optB86b-vdW run on TiMnIrPd (P42/mmc) finished: D(E) averaged from about 0.2 eV below to about 0.2 eV above E_F = 0.890 states/eV per atom, spin polarization near E_F = -34.75 %, max. atomic spin moment m_s = 3.389 μ_B